Computed values

Calculations on WMoSe4 (Pmmn) with r2SCAN+D3(BJ)-ATM yield a ΔH$_f$ of -0.7 eV atom⁻¹.
Calculations on WSiC$_2$ (R3m) with DFT-LDA (remark: doubtful: it includes the strain energy of another functional's geometry) yield a ΔH$_f$ of 0.3 eV atom⁻¹.
With MACE-MPA-0+D3(BJ) (machine-learned potential), we obtain for CdBe4Se5 (I-4m2) a ΔH$_f$ of -0.7 eV atom⁻¹.
With optB88-vdW, we obtain for FePd2Co3Ni3 (P31m) (remark: doubtful: it includes the strain energy of another functional's geometry) a ΔH$_f$ of 0.1 eV atom⁻¹.
Calculations on Zn$_5$CdSe$_5$Te (Cm) with DFT-LDA yield a ΔH$_f$ of -0.6 eV atom⁻¹.
With PET-MAD-S 1.6 (machine-learned potential), we obtain for In$_2$Cu$_3$Pd$_3$ (Pmm2) a ΔH$_f$ of -0.3 eV atom⁻¹.
Calculations on AlScIn$_2$O$_6$ (Cm) with MACE-MPA-0 (machine-learned potential) yield a ΔH$_f$ of -2.5 eV atom⁻¹.
Calculations on Ga6P5As (P3m1) with r2SCAN meta-GGA yield a ΔH$_f$ of -0.5 eV atom⁻¹.